Simulation summary

[WC] RhPt2 (P-3m1), neutral Pt vacancy, under +1.5% of biaxial strain in the (0001) plane ({111} on the underlying cubic axes), 27-atom cell, Rh-rich (remark: doubtful: it includes the strain energy of another functional's geometry): formation energy E_f = 1.82 eV
[GGA-PBEsol] tetragonal AlGaCu₂Se₄ (No. 82), neutral Ga on the Al site (Ga_{Al}), 32-atom cell, from the pure elements: formation energy E_f = 0.57 eV
[PW91] trigonal MoWSeTe₃ (No. 156), neutral Te vacancy (V_{Te}) (site 1 of 3), 24-atom cell, from the pure elements (remark: doubtful: it includes the strain energy of another functional's geometry): formation energy E_f = 2.23 eV
[GGA-PBE] β-cristobalite SiO2 (I-42d), neutral Si vacancy, under +1% of biaxial strain in the (001) plane, 24-atom cell, O-rich: formation energy E_f = 7.64 eV
[GGA-PBE] tetragonal HfTiCN (No. 123), neutral C on the N site (C_{N}), under +0.5% of biaxial strain in the (001) plane (on the ordered crystal's own axes), 32-atom cell, from the pure elements: formation energy E_f = 1.67 eV
[SCAN] orthorhombic Zr₃HfO₈ (No. 25), neutral Hf on the Zr site (Hf_{Zr}) (site 2 of 2), 24-atom cell, from the pure elements (remark: doubtful: it includes the strain energy of another functional's geometry): formation energy E_f = -0.14 eV
[GGA-PBEsol] willemite-II Si3N4 (I-43d), neutral N vacancy, 28-atom cell, Si-rich: formation energy E_f = 3.37 eV
[SevenNet-0 (machine-learned potential)] tetragonal CoIrTi₂ (No. 123), neutral Co vacancy (V_{Co}), 32-atom cell, from the pure elements: formation energy E_f = 0.84 eV
[GGA-PBEsol] ZrTiH2 (Pmmm), neutral C interstitial, 32-atom cell, from the pure elements: formation energy E_f = -0.58 eV
[GGA-PBEsol] orthorhombic NbKO₃, neutral K vacancy (V_{K}), 30-atom cell, from the pure elements (remark: doubtful: it includes the strain energy of another functional's geometry): formation energy E_f = 4.61 eV
[SevenNet-0 (machine-learned potential)] GeSb₂Se₄, neutral Sb vacancy (V_{Sb}) (site 2 of 2) in a sheet, 28-atom cell, from the pure elements (remark: doubtful: it includes the strain energy of another functional's geometry): formation energy E_f = 0.63 eV
[PBE+D3(BJ)] Mo2SSe3 (P-3m1), neutral S interstitial, 36-atom cell, from the pure elements: formation energy E_f = 1.51 eV
[GGA-PBEsol] rutile TiO₂ (No. 136), neutral O vacancy (V_{O}), under -1% of biaxial strain in the (001) plane, 48-atom cell, O-rich: formation energy E_f = 4.69 eV
[SevenNet-l3i5 (machine-learned potential)] RuIrCo (P3m1), neutral Ir vacancy, 27-atom cell, from the pure elements: formation energy E_f = 1.89 eV
[PET-OMat-S (machine-learned potential)] trigonal Zn₂STe (No. 156), neutral Te on the Zn site (Te_{Zn}) (site 6 of 6), 36-atom cell, from the pure elements: formation energy E_f = 2.87 eV
[GGA-PBEsol] orthorhombic NiCoSi₄ (No. 59), neutral N interstitial (Nᵢ), 24-atom cell, from the pure elements: formation energy E_f = 1.65 eV
[SCAN] cubic MgSrBaTeO₆ (No. 216), neutral Mg self-interstitial (Mgᵢ), 40-atom cell, from the pure elements (remark: doubtful: it includes the strain energy of another functional's geometry): formation energy E_f = 3.48 eV
[BLYP] trigonal Al₃Ga₂InP₆ (No. 157), neutral Al vacancy (V_{Al}), 36-atom cell, from the pure elements (remark: doubtful: it includes the strain energy of another functional's geometry): formation energy E_f = 4.87 eV
[PET-OMAD-S (machine-learned potential)] tetragonal Zr₂CN (No. 123), neutral Zr vacancy (V_{Zr}) (next to 2 C and 4 N), 32-atom cell, from the pure elements: formation energy E_f = 5.44 eV
[GGA-PBE] B6As (R-3m), neutral As vacancy, 28-atom cell, As-rich: formation energy E_f = 5.55 eV
[GGA-PBEsol] monoclinic SnHfO₄ (No. 8), neutral Sn vacancy (V_{Sn}) (site 2 of 2), 36-atom cell, from the pure elements (remark: doubtful): formation energy E_f = 12.19 eV
[GGA-PBEsol] trigonal ZrHfCN (No. 156), neutral N vacancy (V_{N}), 36-atom cell, from the pure elements: formation energy E_f = 2.64 eV
[TPSS] MoCr2Si6 (C222), neutral Cr vacancy, 36-atom cell, from the pure elements (remark: doubtful: it includes the strain energy of another functional's geometry): formation energy E_f = 3.12 eV
[BLYP+D3(BJ)] tetragonal ZnBe₃O₄ (No. 121), neutral Zn vacancy (V_{Zn}), under +0.5% of biaxial strain in the (001) plane, 32-atom cell, from the pure elements: formation energy E_f = 5.78 eV